Relaxed structures from a DFT study of interstitial W at the Frank partial of vacancy type in Si (Fd-3m)

They can include metastable forms and reference structures, such as a clean host or a free molecule. Learned potentials proposed many of the starting structures, and made any amorphous part.

The defect in the dipole's cell (Si616W, charge +1, net moment 1 μB), relaxed in r2SCAN:
617
Lattice="21.269 -20.057 -2.2998 19.0102 20.057 1.6686 0 0 15.3992" pbc="T T T"
Si 34.006 -6.034 -0.583
Si 34.026 -3.632 -0.593
Si 29.326 -3.33 -0.6
Si 36.269 -2.782 -0.609
Si 31.826 -7.042 -0.54
Si 22.982 -13.418 -0.357
Si 22.995 -11.076 -0.362
Si 29.705 -10.62 -0.44
Si 25.218 -10.239 -0.389
Si 25.215 -7.904 -0.387
Si 20.736 -7.299 -0.357
Si 27.389 -6.977 -0.416
Si 20.727 -4.989 -0.354
Si 27.388 -4.663 -0.394
Si 22.931 -4.229 -0.363
Si 22.932 -1.936 -0.366
Si 25.106 -1.168 -0.363
Si 18.64 -1.138 -0.389
Si 18.435 -17.278 -0.325
Si 20.707 -16.535 -0.338
Si 20.728 -14.19 -0.334
Si 16.199 -13.299 -0.292
Si 16.202 -10.94 -0.289
Si 18.483 -10.333 -0.325
Si 18.497 -8.014 -0.336
Si 14.021 -6.869 -0.294
Si 14.041 -4.536 -0.332
Si 16.347 -4.162 -0.349
Si 11.761 -9.695 -0.189
Si 11.73 -7.309 -0.162
Si 24.983 1.104 -0.222
Si 7.353 -6.045 -0.083
Si 7.39 -3.63 -0.042
Si 9.661 -2.881 -0.049
Si 2.82 -0.385 0.048
Si 0.573 0.387 0.029
Si 27.288 1.404 -0.029
Si 7.317 0.434 0.132
Si 9.554 -0.35 0.241
Si 30.655 -3.865 1.296
Si 32.861 -2.845 1.31
Si 13.205 -1.364 1.265
Si 33.049 -0.407 1.253
Si 39.707 -0.383 1.317
Si 37.465 0.396 1.304
Si 30.891 0.532 1.321
Si 30.676 -6.314 1.378
Si 15.486 -1.133 1.418
Si 30.657 3.028 1.436
Si 32.927 3.711 1.394
Si 32.937 6.12 1.422
Si 26.367 -13.281 1.543
Si 26.385 -10.911 1.531
Si 28.57 -9.92 1.498
Si 28.595 -7.539 1.492
Si 24.103 -7.169 1.547
Si 26.291 -3.92 1.543
Si 19.695 -1.919 1.523
Si 15.446 1.131 1.518
Si 28.554 7.388 1.502
Si 28.52 9.77 1.526
Si 21.859 -17.294 1.585
Si 24.119 -16.502 1.575
Si 17.32 -14.116 1.626
Si 24.136 -14.142 1.566
Si 19.595 -13.425 1.597
Si 19.615 -11.087 1.596
Si 21.867 -10.331 1.569
Si 15.111 -10.08 1.644
Si 21.879 -7.998 1.568
Si 15.109 -7.736 1.627
Si 17.399 -7.233 1.591
Si 17.421 -4.935 1.578
Si 24.101 -4.84 1.562
Si 19.642 -4.224 1.57
Si 12.97 -3.647 1.591
Si 21.862 -1.163 1.556
Si 21.774 1.139 1.628
Si 17.555 1.95 1.586
Si 23.965 4.167 1.629
Si 26.255 4.595 1.638
Si 26.268 6.929 1.604
Si 21.785 8.04 1.645
Si 21.795 10.36 1.646
Si 24.074 10.993 1.613
Si 24.087 13.352 1.625
Si 12.837 -10.623 1.719
Si 26.138 -1.608 1.663
Si 23.937 1.883 1.686
Si 17.366 4.228 1.668
Si 12.777 4.422 1.735
Si 19.566 5.006 1.654
Si 19.547 7.313 1.668
Si 14.987 7.81 1.711
Si 15.012 10.17 1.717
Si 17.241 11.043 1.685
Si 17.266 13.396 1.687
Si 19.524 14.185 1.664
Si 19.554 16.535 1.674
Si 21.829 17.29 1.663
Si 8.411 -6.982 1.827
Si 10.657 -6.356 1.788
Si 10.665 -3.939 1.834
Si 12.798 6.801 1.752
Si 10.543 10.599 1.771
Si 3.969 -3.549 1.913
Si 6.243 -2.802 1.9
Si 3.994 2.791 1.948
Si 10.699 3.139 1.931
Si 6.232 3.646 1.938
Si 6.237 6.037 1.913
Si 8.417 7.035 1.88
Si 6.199 -0.391 2.032
Si 27.746 0.108 1.976
Si 3.96 0.4 1.985
Si 10.578 0.673 2.223
Si 29.734 -0.663 3.007
Si 12.626 -0.12 3.134
Si 34.008 -3.644 3.241
Si 36.256 -2.789 3.235
Si 36.342 -0.395 3.225
Si 34.124 0.422 3.207
Si 31.832 -7.046 3.299
Si 34.01 -6.041 3.267
Si 29.578 -3.148 3.263
Si 34.043 2.839 3.302
Si 36.31 3.577 3.28
Si 29.711 -10.622 3.413
Si 27.467 -6.823 3.423
Si 27.501 -4.443 3.443
Si 16.504 -1.894 3.355
Si 18.659 -1.138 3.442
Si 14.236 1.587 3.438
Si 29.624 4.028 3.384
Si 29.625 6.438 3.406
Si 31.873 7.048 3.363
Si 18.442 -17.276 3.528
Si 20.714 -16.527 3.514
Si 20.739 -14.178 3.517
Si 22.995 -13.395 3.494
Si 23.02 -11.045 3.488
Si 18.475 -10.341 3.525
Si 25.249 -10.181 3.459
Si 18.489 -8.022 3.515
Si 25.277 -7.823 3.46
Si 20.726 -7.305 3.495
Si 20.721 -4.998 3.496
Si 14.041 -4.535 3.518
Si 16.347 -4.16 3.501
Si 22.92 -4.23 3.49
Si 22.792 -1.945 3.526
Si 18.583 1.162 3.499
Si 20.732 1.927 3.543
Si 25.173 7.792 3.53
Si 25.167 10.134 3.527
Si 27.441 10.69 3.466
Si 16.185 -13.314 3.557
Si 16.194 -10.952 3.561
Si 14.02 -6.868 3.556
Si 24.903 -1.131 3.576
Si 27.324 3.69 3.555
Si 13.98 3.872 3.633
Si 20.664 4.235 3.569
Si 16.169 4.822 3.605
Si 22.88 4.948 3.556
Si 16.156 7.149 3.627
Si 22.892 7.252 3.558
Si 18.382 7.996 3.598
Si 18.394 10.329 3.604
Si 13.867 10.892 3.646
Si 20.648 11.099 3.576
Si 13.884 13.272 3.638
Si 20.672 13.438 3.584
Si 16.117 14.138 3.614
Si 22.949 14.147 3.557
Si 16.142 16.501 3.614
Si 18.403 17.297 3.604
Si 11.758 -9.696 3.66
Si 11.729 -7.309 3.688
Si 24.865 1.137 3.673
Si 11.66 7.494 3.69
Si 11.689 9.888 3.69
Si 7.352 -6.043 3.767
Si 7.389 -3.63 3.808
Si 9.661 -2.881 3.8
Si 27.14 1.39 3.831
Si 9.561 6.31 3.803
Si 2.82 -0.385 3.9
Si 0.574 0.387 3.882
Si 7.37 2.866 3.865
Si 9.554 3.881 3.851
Si 7.318 0.433 3.983
Si 9.556 -0.35 4.091
Si 30.73 0.383 4.989
Si 13.222 -1.365 5.114
Si 32.962 -0.417 5.078
Si 30.701 -6.32 5.234
Si 30.722 -3.887 5.197
Si 32.896 -2.857 5.178
Si 39.709 -0.384 5.171
Si 37.468 0.395 5.16
Si 32.889 3.672 5.237
Si 28.572 -9.9 5.338
Si 28.606 -7.51 5.333
Si 15.507 -1.133 5.266
Si 30.62 2.93 5.251
Si 32.92 6.091 5.27
Si 28.549 7.382 5.348
Si 21.862 -17.292 5.435
Si 24.121 -16.498 5.424
Si 24.14 -14.136 5.415
Si 19.594 -13.424 5.445
Si 26.369 -13.272 5.389
Si 19.617 -11.086 5.444
Si 26.392 -10.898 5.377
Si 21.871 -10.323 5.416
Si 21.889 -7.991 5.412
Si 17.391 -7.238 5.44
Si 24.116 -7.151 5.388
Si 17.417 -4.94 5.427
Si 24.119 -4.823 5.402
Si 19.636 -4.228 5.422
Si 26.307 -3.87 5.384
Si 12.971 -3.645 5.44
Si 19.638 -1.922 5.397
Si 15.455 1.132 5.359
Si 17.566 1.947 5.422
Si 26.26 6.928 5.445
Si 28.519 9.766 5.374
Si 17.316 -14.12 5.473
Si 15.106 -10.085 5.492
Si 15.103 -7.741 5.476
Si 26.099 -1.573 5.521
Si 21.782 -1.155 5.45
Si 21.705 1.145 5.493
Si 17.367 4.225 5.516
Si 23.948 4.183 5.488
Si 26.244 4.596 5.466
Si 19.566 5.001 5.5
Si 19.548 7.309 5.514
Si 21.786 8.033 5.489
Si 21.795 10.355 5.492
Si 17.24 11.043 5.535
Si 24.071 10.994 5.457
Si 17.263 13.396 5.537
Si 24.086 13.353 5.472
Si 19.522 14.185 5.514
Si 19.551 16.534 5.526
Si 21.827 17.289 5.515
Si 12.832 -10.629 5.566
Si 10.657 -6.354 5.637
Si 23.845 1.909 5.571
Si 12.778 4.423 5.585
Si 12.798 6.803 5.604
Si 14.988 7.81 5.561
Si 15.01 10.172 5.566
Si 10.548 10.6 5.621
Si 8.411 -6.981 5.675
Si 10.665 -3.937 5.683
Si 8.42 7.034 5.732
Si 3.97 -3.551 5.763
Si 6.243 -2.803 5.751
Si 27.696 0.153 5.833
Si 3.96 0.4 5.836
Si 3.996 2.791 5.799
Si 10.702 3.136 5.78
Si 6.233 3.646 5.788
Si 6.24 6.037 5.764
Si 6.199 -0.392 5.882
Si 10.585 0.671 6.072
Si 29.693 -0.659 6.846
Si 12.636 -0.117 6.98
Si 34.075 0.414 7.027
Si 34.013 -6.04 7.127
Si 34.015 -3.644 7.114
Si 29.562 -3.129 7.108
Si 36.258 -2.787 7.096
Si 36.31 -0.392 7.065
Si 34.029 2.829 7.143
Si 36.3 3.573 7.125
Si 31.833 -7.037 7.168
Si 16.494 -1.895 7.222
Si 29.616 4 7.204
Si 29.621 6.419 7.245
Si 31.865 7.04 7.207
Si 22.994 -13.394 7.341
Si 23.02 -11.044 7.335
Si 29.712 -10.62 7.251
Si 25.249 -10.179 7.305
Si 25.278 -7.821 7.303
Si 20.727 -7.304 7.338
Si 27.466 -6.818 7.264
Si 20.725 -4.998 7.342
Si 27.502 -4.438 7.283
Si 16.342 -4.162 7.35
Si 22.927 -4.228 7.334
Si 18.644 -1.138 7.328
Si 14.251 1.588 7.285
Si 27.439 10.692 7.312
Si 18.436 -17.275 7.374
Si 20.711 -16.527 7.361
Si 20.738 -14.178 7.364
Si 16.182 -13.316 7.404
Si 16.193 -10.953 7.408
Si 18.474 -10.341 7.372
Si 18.488 -8.023 7.361
Si 14.018 -6.87 7.406
Si 14.037 -4.537 7.367
Si 22.781 -1.945 7.387
Si 24.89 -1.126 7.444
Si 18.55 1.161 7.36
Si 20.688 1.931 7.41
Si 27.306 3.73 7.393
Si 20.654 4.238 7.424
Si 22.869 4.957 7.416
Si 22.885 7.259 7.413
Si 25.164 7.803 7.369
Si 18.385 7.993 7.447
Si 25.164 10.142 7.371
Si 20.649 11.096 7.424
Si 20.671 13.436 7.433
Si 22.949 14.144 7.408
Si 11.757 -9.696 7.507
Si 11.728 -7.31 7.537
Si 24.806 1.142 7.525
Si 13.983 3.871 7.483
Si 16.171 4.82 7.454
Si 16.158 7.149 7.476
Si 11.66 7.497 7.543
Si 11.688 9.892 7.543
Si 18.395 10.327 7.454
Si 13.867 10.893 7.499
Si 13.883 13.271 7.493
Si 16.115 14.137 7.467
Si 16.129 16.5 7.464
Si 18.395 17.296 7.453
Si 7.353 -6.045 7.617
Si 7.39 -3.631 7.658
Si 9.662 -2.881 7.651
Si 0.575 0.389 7.732
Si 27.065 1.451 7.652
Si 7.372 2.865 7.714
Si 9.556 3.879 7.7
Si 9.565 6.306 7.652
Si 2.821 -0.386 7.75
Si 7.321 0.432 7.831
Si 9.558 -0.351 7.939
Si 30.731 0.376 8.827
Si 32.964 -0.41 8.936
Si 32.88 -2.843 9.044
Si 13.207 -1.362 8.966
Si 39.699 -0.383 9.015
Si 37.451 0.397 8.999
Si 30.677 -6.298 9.097
Si 30.677 -3.836 9.074
Si 15.488 -1.133 9.123
Si 30.61 2.928 9.086
Si 32.881 3.671 9.079
Si 32.916 6.09 9.115
Si 26.368 -13.279 9.234
Si 26.388 -10.908 9.221
Si 28.572 -9.915 9.178
Si 28.599 -7.532 9.17
Si 24.11 -7.155 9.23
Si 24.122 -4.823 9.248
Si 26.318 -3.877 9.233
Si 15.451 1.132 9.222
Si 28.545 7.384 9.185
Si 28.518 9.767 9.219
Si 21.86 -17.293 9.282
Si 24.119 -16.501 9.271
Si 17.315 -14.117 9.32
Si 24.137 -14.141 9.261
Si 19.593 -13.424 9.293
Si 19.615 -11.086 9.291
Si 21.869 -10.326 9.262
Si 15.107 -10.084 9.34
Si 21.884 -7.992 9.257
Si 15.104 -7.74 9.325
Si 17.394 -7.237 9.289
Si 17.415 -4.939 9.274
Si 19.633 -4.228 9.266
Si 12.97 -3.645 9.29
Si 19.669 -1.923 9.268
Si 21.827 -1.161 9.337
Si 21.68 1.139 9.348
Si 17.561 1.95 9.292
Si 23.939 4.18 9.344
Si 26.224 4.638 9.296
Si 26.25 6.958 9.287
Si 21.785 8.04 9.344
Si 21.795 10.359 9.345
Si 24.074 10.989 9.311
Si 24.087 13.349 9.324
Si 12.833 -10.626 9.414
Si 26.131 -1.564 9.365
Si 23.812 1.903 9.433
Si 17.365 4.228 9.37
Si 12.779 4.421 9.434
Si 19.565 5.004 9.357
Si 19.547 7.312 9.368
Si 14.988 7.81 9.411
Si 15.011 10.172 9.418
Si 17.241 11.042 9.385
Si 17.263 13.395 9.388
Si 19.522 14.183 9.364
Si 19.551 16.533 9.372
Si 21.827 17.288 9.363
Si 8.411 -6.983 9.525
Si 10.657 -6.356 9.487
Si 10.665 -3.939 9.534
Si 12.799 6.802 9.453
Si 10.547 10.606 9.48
Si 3.97 -3.552 9.612
Si 6.243 -2.803 9.6
Si 27.644 0.254 9.616
Si 3.997 2.791 9.647
Si 10.702 3.136 9.63
Si 6.234 3.647 9.635
Si 6.242 6.037 9.609
Si 8.421 7.035 9.575
Si 6.201 -0.392 9.731
Si 3.963 0.4 9.684
Si 10.579 0.672 9.922
Si 29.61 -0.495 10.699
Si 12.625 -0.118 10.834
Si 36.267 -2.783 10.941
Si 36.317 -0.39 10.917
Si 34.086 0.426 10.878
Si 31.823 -7.035 11.011
Si 34.006 -6.033 10.981
Si 34.024 -3.633 10.959
Si 29.432 -3.326 11.032
Si 34.026 2.839 10.987
Si 36.299 3.576 10.974
Si 29.603 4.026 11.029
Si 29.706 -10.621 11.101
Si 25.229 -7.887 11.147
Si 27.408 -6.945 11.099
Si 27.42 -4.614 11.14
Si 16.488 -1.895 11.069
Si 14.238 1.588 11.14
Si 29.617 6.436 11.086
Si 31.865 7.044 11.053
Si 18.435 -17.277 11.222
Si 20.708 -16.533 11.21
Si 20.73 -14.187 11.213
Si 22.984 -13.413 11.189
Si 23 -11.069 11.183
Si 18.476 -10.34 11.221
Si 25.225 -10.227 11.151
Si 18.49 -8.021 11.21
Si 20.729 -7.305 11.187
Si 20.718 -4.997 11.186
Si 14.04 -4.536 11.217
Si 16.347 -4.162 11.201
Si 22.918 -4.236 11.175
Si 18.637 -1.136 11.173
Si 18.567 1.164 11.225
Si 27.286 3.806 11.222
Si 25.171 7.794 11.235
Si 25.167 10.136 11.229
Si 27.441 10.688 11.163
Si 16.187 -13.309 11.253
Si 16.195 -10.948 11.258
Si 14.02 -6.869 11.255
Si 22.883 -1.948 11.263
Si 20.711 1.932 11.285
Si 13.98 3.872 11.334
Si 20.659 4.239 11.279
Si 16.169 4.822 11.306
Si 22.873 4.963 11.27
Si 16.157 7.15 11.327
Si 22.888 7.264 11.267
Si 18.384 7.996 11.299
Si 18.395 10.329 11.305
Si 20.649 11.098 11.276
Si 13.884 13.273 11.35
Si 20.672 13.437 11.283
Si 16.117 14.138 11.319
Si 22.95 14.144 11.258
Si 16.141 16.501 11.315
Si 18.402 17.297 11.302
Si 11.76 -9.696 11.358
Si 11.73 -7.31 11.387
Si 25.04 -1.167 11.358
Si 24.772 1.101 11.376
Si 26.996 1.545 11.429
Si 11.661 7.495 11.393
Si 11.689 9.89 11.395
Si 13.868 10.893 11.352
Si 7.354 -6.046 11.467
Si 7.39 -3.631 11.507
Si 9.661 -2.882 11.501
Si 9.554 3.881 11.548
Si 9.562 6.31 11.499
Si 2.82 -0.385 11.596
Si 0.572 0.388 11.576
Si 7.371 2.866 11.563
Si 7.319 0.433 11.681
Si 9.555 -0.35 11.79
Si 30.792 0.578 12.607
Si 13.204 -1.364 12.816
Si 32.975 -0.376 12.796
Si 37.461 0.397 12.847
Si 30.645 -6.35 12.942
Si 30.732 -3.889 12.939
Si 32.891 -2.828 12.884
Si 39.705 -0.383 12.863
Si 30.597 3.025 12.944
Si 32.893 3.691 12.929
Si 28.562 -9.935 13.035
Si 28.557 -7.558 13.032
W 29.204 -1.594 12.96
Si 15.485 -1.133 12.972
Si 32.92 6.106 12.965
Si 28.552 7.381 13.043
Si 21.858 -17.295 13.132
Si 24.118 -16.505 13.122
Si 24.132 -14.147 13.113
Si 19.591 -13.431 13.143
Si 26.363 -13.288 13.087
Si 19.608 -11.094 13.142
Si 26.376 -10.92 13.075
Si 21.858 -10.346 13.114
Si 21.867 -8.017 13.11
Si 17.4 -7.234 13.14
Si 24.09 -7.21 13.085
Si 17.423 -4.936 13.126
Si 24.057 -4.889 13.096
Si 19.643 -4.226 13.119
Si 26.248 -4.035 13.086
Si 12.97 -3.647 13.14
Si 19.668 -1.92 13.101
Si 15.447 1.132 13.07
Si 17.556 1.95 13.143
Si 28.521 9.766 13.071
Si 17.315 -14.117 13.171
Si 15.113 -10.078 13.192
Si 15.109 -7.735 13.175
Si 26.484 -1.711 13.165
Si 21.825 -1.159 13.155
Si 21.732 1.143 13.219
Si 17.365 4.229 13.221
Si 23.957 4.189 13.193
Si 26.252 4.61 13.19
Si 19.565 5.006 13.208
Si 26.262 6.941 13.161
Si 19.548 7.313 13.219
Si 21.785 8.041 13.196
Si 21.795 10.36 13.196
Si 17.241 11.043 13.236
Si 24.074 10.991 13.163
Si 17.266 13.396 13.238
Si 24.088 13.35 13.174
Si 19.524 14.185 13.214
Si 19.554 16.535 13.223
Si 21.829 17.289 13.213
Si 12.839 -10.618 13.267
Si 10.657 -6.356 13.337
Si 27.825 0.414 13.33
Si 23.879 1.913 13.305
Si 12.777 4.422 13.285
Si 12.798 6.801 13.303
Si 14.987 7.81 13.261
Si 15.012 10.171 13.268
Si 10.543 10.603 13.328
Si 8.412 -6.983 13.376
Si 10.665 -3.94 13.384
Si 6.244 -2.802 13.45
Si 8.418 7.035 13.425
Si 3.971 -3.55 13.462
Si 3.959 0.4 13.533
Si 3.995 2.791 13.496
Si 10.699 3.139 13.48
Si 6.232 3.646 13.484
Si 6.238 6.036 13.458
Si 6.199 -0.392 13.58
Si 10.577 0.674 13.772
Si 30.024 -0.317 14.718
Si 12.623 -0.118 14.683
Si 34.112 0.437 14.732
Si 36.333 -0.389 14.765
Si 34.03 2.849 14.842
Si 36.303 3.577 14.823
Si 16.49 -1.895 14.915
Si 29.632 4.047 14.928
Si 31.878 7.054 14.909
Si 14.236 1.587 14.989
Si 29.63 6.452 14.955
Si 27.442 10.688 15.014
Si 18.566 1.162 15.068
Si 20.71 1.932 15.126
Si 27.334 3.725 15.118
Si 20.663 4.239 15.126
Si 22.879 4.961 15.117
Si 22.889 7.262 15.116
Si 25.172 7.795 15.09
Si 18.383 7.996 15.149
Si 25.168 10.137 15.081
Si 20.649 11.099 15.127
Si 20.673 13.438 15.133
Si 22.95 14.146 15.108
Si 13.979 3.871 15.183
Si 16.168 4.822 15.156
Si 16.157 7.15 15.177
Si 11.659 7.495 15.241
Si 11.689 9.888 15.241
Si 18.396 10.329 15.154
Si 13.867 10.892 15.199
Si 13.887 13.272 15.194
Si 16.118 14.139 15.166
Si 16.142 16.503 15.163
Si 18.403 17.298 15.152
Si 7.369 2.867 15.414
Si 9.552 3.883 15.399
Si 9.56 6.312 15.351
